Computed values

PET-MAD-S 1.6 (machine-learned potential) gives tetragonal Fr2RbBiH2F4 (I4/mmm) (remark: doubtful: the cell and its end members may not have kept one structure) a mixing enthalpy with respect to Fm-3m Fr2RbBiF6 and Fm-3m Fr2RbBiH6 of 31.91 meV/atom.
N12 gives orthorhombic Fr2RbBiH3F3 (Fmm2) (remark: doubtful: the cell and its end members may not have kept one structure) a mixing enthalpy with respect to Fm-3m Fr2RbBiF6 and Fm-3m Fr2RbBiH6 of 8.085 meV/atom.